Q: What does r2SCAN give for CaPt₂Ge₂ in I4/mmm?
A: The calculated electronic band gap is 0.0 eV.

Task: estimate the r2SCAN result for ThBeSn in I4₁md.
Answer: V/N 23 Å³ per atom

Q: What does HSE06 give for vacancy-ordered double perovskite thallium zirconium chloride?
A: The calculated electronic band gap is 4.5 eV.

Task: estimate the r2SCAN result for Ca₄Ga₃Al₃O₁₃ in P4̄3n.
Answer: density 3.11 g/cc, energy relative to the most stable decomposition products 54 meV per atom and energy of cohesion 5.68 eV/atom

Q: What does r2SCAN give for Rb5TaCu2P4 in P21/c?
A: The V/N is 31 Å³ per atom.

Task: estimate the Boltzmann transport at a constant relaxation time (r²SCAN's bands fitted to HSE06's, with spin-orbit coupling) result for YTeCl in Pmmn (temperature: 600, bands: hse06, doping: 20).
Answer: thermopower at 600 K for electron doping of 10²⁰ cm⁻³ within the constant scattering time approximation -275 μV K⁻¹, conductivity effective mass at an electron concentration of 10²⁰ cm⁻³ and 600 K 1.08 m_0, n-type Nv*K* at 600 K and a carrier density of 10²⁰ cm⁻³ 2.4, n-type PF_max (600 K, τ = 10 fs) 30.0 μW/(cm K²), n-type PF_max (best axis, 600 K, τ = 10 fs) 65.2 μW/(cm K²) and n-type PF_best/PF_worst at 600 K and the optimal doping for the best axis 72.3

Task: estimate the r2SCAN result for Ti2ReIn in Fm-3m.
Answer: net magnetization 0.0 Bohr magnetons per atom

Task: estimate the r²SCAN+rVV10 result for sodium bismuth sulfide in R3̄m.
Answer: density 5.23 g/cc and energy of cohesion 3.35 eV/atom